{"formula": "Zr8C3ON3", "sg": "R-3m, No. 166", "xc": "r2SCAN", "interband ε2 at 0.5 eV": 59, "interband ε2 at 0.75 eV": 35, "interband ε2 at 1 eV": 31, "interband ε2 at 1.25 eV": 20, "interband ε2 at 1.5 eV": 18, "interband ε2 at 2 eV": 13}
{"formula": "ordered Hf0.5Zr0.5Zn", "sg": "P4/mmm, No. 123", "xc": "r2SCAN", "interband ε2 at 0.5 eV": 49, "interband ε2 at 0.75 eV": 39, "interband ε2 at 1 eV": 29, "interband ε2 at 1.25 eV": 25, "interband ε2 at 1.5 eV": 27, "interband ε2 at 2 eV": 28}
{"formula": "La2NiPdSi4", "sg": "Amm2, No. 38", "xc": "r2SCAN", "interband ε2 at 0.5 eV": 42, "interband ε2 at 0.75 eV": 24, "interband ε2 at 1 eV": 22, "interband ε2 at 1.25 eV": 21, "interband ε2 at 1.5 eV": 19, "interband ε2 at 2 eV": 16}
{"formula": "Ca3In12Sn", "sg": "P4/mmm, No. 123", "xc": "r2SCAN", "interband ε2 at 0.5 eV": 191, "interband ε2 at 0.75 eV": 121, "interband ε2 at 1 eV": 80, "interband ε2 at 1.25 eV": 51, "interband ε2 at 1.5 eV": 33, "interband ε2 at 2 eV": 14}
{"formula": "CaMgSn5", "sg": "Cmmm", "xc": "r2SCAN", "interband ε2 at 3 eV": 8.2, "interband ε2 at 5 eV": 4.0}
{"formula": "HfTi2PtN", "sg": "P4/mmm, No. 123", "xc": "r2SCAN", "interband ε2 at 3 eV": 13, "interband ε2 at 5 eV": 11}
{"formula": "CaNiAs", "sg": "P-6m2, No. 187", "xc": "r2SCAN", "interband ε2 at 3 eV": 4.4, "interband ε2 at 5 eV": 5.7}
{"formula": "SrCoB", "sg": "P4/nmm", "xc": "r2SCAN+rVV10", "interband ε2 at 3 eV": 5.5, "interband ε2 at 5 eV": 3.6}
{"formula": "PtPb2", "sg": "I4/mcm", "xc": "r2SCAN", "interband ε2 at 0.5 eV": 96, "interband ε2 at 0.75 eV": 60, "interband ε2 at 1 eV": 46, "interband ε2 at 1.25 eV": 41, "interband ε2 at 1.5 eV": 34, "interband ε2 at 2 eV": 23}
{"formula": "SrGaGe", "sg": "P63/mmc, No. 194", "xc": "r2SCAN", "interband ε2 at 3 eV": 16, "interband ε2 at 5 eV": 7.0}
{"formula": "Mg2CuGa", "sg": "Cmcm, No. 63", "xc": "r2SCAN", "interband ε2 at 0.5 eV": 75, "interband ε2 at 0.75 eV": 49, "interband ε2 at 1 eV": 39, "interband ε2 at 1.25 eV": 46, "interband ε2 at 1.5 eV": 37, "interband ε2 at 2 eV": 22}
{"formula": "Ta5CrMn4", "sg": "P4/mmm, No. 123", "xc": "r2SCAN", "interband ε2 at 0.5 eV": 13, "interband ε2 at 0.75 eV": 18, "interband ε2 at 1 eV": 20, "interband ε2 at 1.25 eV": 22, "interband ε2 at 1.5 eV": 25, "interband ε2 at 2 eV": 31}
{"formula": "La2Rh3ZnGe4", "sg": "P-4m2, No. 115", "xc": "r2SCAN", "interband ε2 at 3 eV": 9.0, "interband ε2 at 5 eV": 7.8}
{"formula": "Ba3Ag2", "sg": "I4/mmm, No. 139", "xc": "r2SCAN+rVV10", "interband ε2 at 0.5 eV": 35, "interband ε2 at 0.75 eV": 27, "interband ε2 at 1 eV": 18, "interband ε2 at 1.25 eV": 15, "interband ε2 at 1.5 eV": 11, "interband ε2 at 2 eV": 6.4}
{"formula": "InSnSe", "sg": "I4/mmm", "xc": "r2SCAN+rVV10", "interband ε2 at 3 eV": 14, "interband ε2 at 5 eV": 5.6}
{"formula": "Nb5Ru4Si4", "sg": "I4/m, No. 87", "xc": "r2SCAN", "interband ε2 at 0.5 eV": 61, "interband ε2 at 0.75 eV": 52, "interband ε2 at 1 eV": 43, "interband ε2 at 1.25 eV": 34, "interband ε2 at 1.5 eV": 32, "interband ε2 at 2 eV": 33}
{"formula": "Ca3Zr2TaN6", "sg": "C2/m, No. 12", "xc": "r2SCAN", "interband ε2 at 3 eV": 7.2, "interband ε2 at 5 eV": 3.5}
{"formula": "Sc3Mg3Pt2", "sg": "P-62m, No. 189", "xc": "r2SCAN", "interband ε2 at 3 eV": 7.1, "interband ε2 at 5 eV": 6.7}
{"formula": "Pd4Au3Pb", "sg": "I4/mmm, No. 139", "xc": "r2SCAN", "interband ε2 at 0.5 eV": 65, "interband ε2 at 0.75 eV": 37, "interband ε2 at 1 eV": 36, "interband ε2 at 1.25 eV": 32, "interband ε2 at 1.5 eV": 23, "interband ε2 at 2 eV": 18}
{"formula": "Sr2Cu4SbAs3", "sg": "P-4m2", "xc": "r2SCAN", "interband ε2 at 0.5 eV": 32, "interband ε2 at 0.75 eV": 21, "interband ε2 at 1 eV": 13, "interband ε2 at 1.25 eV": 6.7, "interband ε2 at 1.5 eV": 4.3, "interband ε2 at 2 eV": 4.0}
{"formula": "LaNiGa", "sg": "C2/m", "xc": "r2SCAN", "interband ε2 at 0.5 eV": 45, "interband ε2 at 0.75 eV": 45, "interband ε2 at 1 eV": 36, "interband ε2 at 1.25 eV": 29, "interband ε2 at 1.5 eV": 24, "interband ε2 at 2 eV": 19}
{"formula": "TmCu2Si2", "sg": "I4/mmm, No. 139", "xc": "r2SCAN", "interband ε2 at 0.5 eV": 29, "interband ε2 at 0.75 eV": 27, "interband ε2 at 1 eV": 20, "interband ε2 at 1.25 eV": 17, "interband ε2 at 1.5 eV": 20, "interband ε2 at 2 eV": 19}
{"formula": "Sc8RuAg2", "sg": "C2/m", "xc": "r2SCAN", "interband ε2 at 0.5 eV": 52, "interband ε2 at 0.75 eV": 47, "interband ε2 at 1 eV": 32, "interband ε2 at 1.25 eV": 26, "interband ε2 at 1.5 eV": 23, "interband ε2 at 2 eV": 17}
{"formula": "SrAu2Bi4", "sg": "Cmmm", "xc": "r2SCAN+rVV10", "interband ε2 at 3 eV": 11, "interband ε2 at 5 eV": 7.3}
{"formula": "SrMg6Ag4", "sg": "P-6m2", "xc": "r2SCAN", "interband ε2 at 3 eV": 4.9, "interband ε2 at 5 eV": 2.3}
{"formula": "V2MnAl", "sg": "Immm", "xc": "r2SCAN", "interband ε2 at 3 eV": 20, "interband ε2 at 5 eV": 8.4}
{"formula": "SrMgRh", "sg": "Pnma, No. 62", "xc": "r2SCAN", "interband ε2 at 3 eV": 9.3, "interband ε2 at 5 eV": 3.0}
{"formula": "Te2Se", "sg": "P-3m1, No. 164", "xc": "r2SCAN+rVV10", "interband ε2 at 0.5 eV": 553, "interband ε2 at 0.75 eV": 292, "interband ε2 at 1 eV": 94, "interband ε2 at 1.25 eV": 40, "interband ε2 at 1.5 eV": 19, "interband ε2 at 2 eV": 6.5}
{"formula": "YMg11Zn", "sg": "C2/m, No. 12", "xc": "r2SCAN", "interband ε2 at 3 eV": 6.3, "interband ε2 at 5 eV": 1.3}
{"formula": "SrFeOsO6", "sg": "P312, No. 149", "xc": "r2SCAN+U", "interband ε2 at 0.5 eV": 7.9, "interband ε2 at 0.75 eV": 2.5, "interband ε2 at 1 eV": 0.09, "interband ε2 at 1.25 eV": 0.25, "interband ε2 at 1.5 eV": 2.1, "interband ε2 at 2 eV": 1.8}
{"formula": "Ca6MgGa5", "sg": "Cmmm, No. 65", "xc": "r2SCAN", "interband ε2 at 0.5 eV": 51, "interband ε2 at 0.75 eV": 21, "interband ε2 at 1 eV": 13, "interband ε2 at 1.25 eV": 14, "interband ε2 at 1.5 eV": 15, "interband ε2 at 2 eV": 12}
{"formula": "Y3Cu4Zn2", "sg": "C2/m, No. 12", "xc": "r2SCAN", "interband ε2 at 0.5 eV": 72, "interband ε2 at 0.75 eV": 59, "interband ε2 at 1 eV": 40, "interband ε2 at 1.25 eV": 24, "interband ε2 at 1.5 eV": 18, "interband ε2 at 2 eV": 7.5}